Computed values

Calculations on VBaCsO4 in Pnma with HSE yield a theoretical lowest direct bandgap of 5.65 eV.